Simulation summary

In4GaBr5 (I4/m, No. 87) was studied in r²SCAN+rVV10, where its In 5s PDOS per atom integrated over occupied states equals 1.9, its normalized first moment of the occupied In 5s projected density of states about the VBM equals -3.11 eV, its In 5p PDOS per atom integrated over occupied states equals 0.9, its Ga 4s PDOS per atom integrated over occupied states equals 1.9, its normalized first moment of the occupied Ga 4s projected density of states about the VBM equals -3.61 eV and its Ga 4p PDOS per atom integrated over occupied states equals 1.0.
Within r²SCAN+U, CaZrV2O7 (C2, No. 5) is found to have a Zr 4d PDOS per atom integrated over occupied states of 1.7, a normalized first moment of the occupied Zr 4d projected density of states about the VBM of -5.36 eV, a V 3d PDOS per atom integrated over occupied states of 3.0, a normalized first moment of the occupied V 3d projected density of states about the VBM of -4.16 eV, an O 2p PDOS per atom integrated over occupied states of 5.0 and a normalized first moment of the occupied O 2p projected density of states about the VBM of -4.42 eV.
Within r²SCAN+U+rVV10, WTeCl9 (P-1, No. 2) is found to have a W 5d PDOS per atom integrated over occupied states of 4.1, a Te 5s PDOS per atom integrated over occupied states of 1.4, a normalized first moment of the occupied Te 5s projected density of states about the VBM of -9.83 eV, a Te 5p PDOS per atom integrated over occupied states of 2.6, a Cl 3p PDOS per atom integrated over occupied states of 5.3 and a normalized first moment of the occupied Cl 3p projected density of states about the VBM of -2.80 eV.
Rb3FeO3 (C2/m) was studied in r²SCAN+U, where its Rb 4p PDOS per atom integrated over occupied states equals 5.9, its normalized first moment of the occupied Rb 4p projected density of states about the VBM equals -10.80 eV, its Fe 3d PDOS per atom integrated over occupied states equals 5.8, its normalized first moment of the occupied Fe 3d projected density of states about the VBM equals -4.84 eV, its O 2p PDOS per atom integrated over occupied states equals 5.3 and its normalized first moment of the occupied O 2p projected density of states about the VBM equals -1.72 eV.
Within r²SCAN, La2MgCoSn (P4/mmm, No. 123) is found to have a La 5d PDOS per atom integrated over occupied states of 2.4, a DOS-weighted average of E − E_F over occupied La 5d states of -1.99 eV, a La 4f PDOS per atom integrated over occupied states of 0.2, a DOS-weighted average of E − E_F over occupied La 4f states of -1.24 eV, a Co 3d PDOS per atom integrated over occupied states of 8.1 and a DOS-weighted average of E − E_F over occupied Co 3d states of -1.78 eV.
CuZn2TeO6 (P21/c) was studied in r²SCAN+U, where its Te 5p PDOS per atom integrated over occupied states equals 1.2, its normalized first moment of the occupied Te 5p projected density of states about the VBM equals -5.71 eV, its O 2p PDOS per atom integrated over occupied states equals 5.2 and its normalized first moment of the occupied O 2p projected density of states about the VBM equals -2.89 eV.
tin(II) hydrogen phosphate (P2_1/c, No. 14) was studied in r²SCAN+rVV10, where its Sn 5s PDOS per atom integrated over occupied states equals 1.8, its normalized first moment of the occupied Sn 5s projected density of states about the VBM equals -3.47 eV, its Sn 5p PDOS per atom integrated over occupied states equals 1.0, its normalized first moment of the occupied Sn 5p projected density of states about the VBM equals -3.78 eV, its H 1s PDOS per atom integrated over occupied states equals 0.4 and its normalized first moment of the occupied H 1s projected density of states about the VBM equals -8.78 eV.
Y4NiGa (P2_1/m, No. 11) was studied in r²SCAN, where its Y 4d PDOS per atom integrated over occupied states equals 2.0, its DOS-weighted average of E − E_F over occupied Y 4d states equals -1.33 eV, its Ni 3d PDOS per atom integrated over occupied states equals 8.8, its DOS-weighted average of E − E_F over occupied Ni 3d states equals -1.96 eV, its Ga 4s PDOS per atom integrated over occupied states equals 1.2 and its DOS-weighted average of E − E_F over occupied Ga 4s states equals -5.99 eV.
Within r²SCAN, GaRhO4 (P2_1/c, No. 14) is found to have a Ga 4s PDOS per atom integrated over occupied states of 0.5, a DOS-weighted average of E − E_F over occupied Ga 4s states of -6.07 eV, a Ga 4p PDOS per atom integrated over occupied states of 0.7, a DOS-weighted average of E − E_F over occupied Ga 4p states of -4.30 eV, a Rh 4d PDOS per atom integrated over occupied states of 6.7 and a DOS-weighted average of E − E_F over occupied Rh 4d states of -3.80 eV.
β-Ca3Al2N4 was studied in r²SCAN, where its Al 3p PDOS per atom integrated over occupied states equals 0.9, its normalized first moment of the occupied Al 3p projected density of states about the VBM equals -2.72 eV, its N 2p PDOS per atom integrated over occupied states equals 4.7 and its normalized first moment of the occupied N 2p projected density of states about the VBM equals -1.72 eV.
Ni14GaSn (P4/mmm, No. 123) was studied in r²SCAN, where its Sn 5s PDOS per atom integrated over occupied states equals 1.4, its DOS-weighted average of E − E_F over occupied Sn 5s states equals -8.99 eV, its Sn 5p PDOS per atom integrated over occupied states equals 3.1 and its DOS-weighted average of E − E_F over occupied Sn 5p states equals -4.80 eV.
C2O2Cl4 (P2_1/c, No. 14) was studied in r²SCAN+rVV10, where its C 2p PDOS per atom integrated over occupied states equals 1.7, its normalized first moment of the occupied C 2p projected density of states about the VBM equals -5.79 eV, its O 2p PDOS per atom integrated over occupied states equals 4.5, its normalized first moment of the occupied O 2p projected density of states about the VBM equals -3.82 eV, its Cl 3p PDOS per atom integrated over occupied states equals 5.0 and its normalized first moment of the occupied Cl 3p projected density of states about the VBM equals -1.74 eV.
NbVAs2 (Pnma, No. 62) was studied in r²SCAN, where its As 4p PDOS per atom integrated over occupied states equals 3.6 and its DOS-weighted average of E − E_F over occupied As 4p states equals -3.80 eV.
Within r²SCAN, Sr2RhCu3Sb4 (P-4m2, No. 115) is found to have a Sb 5p PDOS per atom integrated over occupied states of 4.0 and a DOS-weighted average of E − E_F over occupied Sb 5p states of -3.40 eV.
Sc8CO4N3 (R-3m, No. 166) was studied in r²SCAN, where its N 2p PDOS per atom integrated over occupied states equals 4.2 and its DOS-weighted average of E − E_F over occupied N 2p states equals -4.54 eV.
Within r²SCAN+rVV10, C8H8Cl2N2 (P2_1/c, No. 14) is found to have a Cl 3p PDOS per atom integrated over occupied states of 5.4 and a normalized first moment of the occupied Cl 3p projected density of states about the VBM of -1.24 eV.